Simulation summary

Q: What does MACE-MPA-0 (machine-learned potential) give for Pt$_{5}$AlP (space group P4/mmm, no. 123)?
A: The formation energy is -0.61 eV per atom.

Task: estimate the optB86b-vdW result for MgCd4S5 (space group I-4m2).
Answer: formation energy -0.87 eV per atom

Q: What does DFT-LDA give for MgGaInSe2Te2 (space group C2)?
A: The formation energy is -0.58 eV per atom.

Q: What does AM05 give for NbCu$_{2}$Zn$_{3}$ (space group P4/mmm, no. 123)?
A: The formation energy is -0.10 eV per atom.

Q: What does PET-OMAD-S (machine-learned potential) give for SrGaP (space group P3m1, no. 156)?
A: The formation energy is -0.71 eV per atom.

Q: What does SevenNet-0 (machine-learned potential) give for Ta$_{2}$AgCu$_{5}$ (space group P4/mmm, no. 123)?
A: The formation energy is 0.14 eV per atom.

Task: estimate the r2SCAN-L result for RbMgSbBr$_{6}$ (space group P312, no. 149).
Answer: formation energy -1.38 eV per atom

Task: estimate the HSE06 hybrid DFT result for Pb2SSe (space group I-42d).
Answer: formation energy -0.37 eV per atom

Task: estimate the r2SCAN meta-GGA result for HgZn3Se2Te2 (space group Cm).
Answer: formation energy -0.55 eV per atom

Task: estimate the r2SCAN+rVV10 result for Pb$_{2}$HgSnSe$_{4}$ (space group P2/m, no. 10).
Answer: formation energy -0.46 eV per atom

Task: estimate the HSE06 hybrid DFT result for TaRh (space group P2$_{1}$/m, no. 11) (remark: doubtful: it includes the strain energy of another functional's geometry).
Answer: formation energy -0.64 eV per atom

Q: What does vdW-DF2 give for A15 Nb$_{3}$Pt (remark: doubtful: it includes the strain energy of another functional's geometry)?
A: The formation energy is -0.29 eV per atom.

Q: What does HSE06 hybrid DFT give for Nb$_{2}$WB$_{6}$ (space group R$\bar{3}$m, no. 166)?
A: The formation energy is -0.56 eV per atom.

Task: estimate the OFR2 result for ZrSnSe$_{3}$Te (space group P3m1, no. 156) (remark: doubtful: it includes the strain energy of another functional's geometry).
Answer: formation energy -0.84 eV per atom

Task: estimate the mBEEF result for ordered Ba$_{0.75}$Ca$_{0.25}$S (space group Cmmm, no. 65).
Answer: formation energy -2.36 eV per atom

Q: What does DFT (PBEsol) give for TeSe (space group C2, no. 5)?
A: The formation energy is -0.02 eV per atom.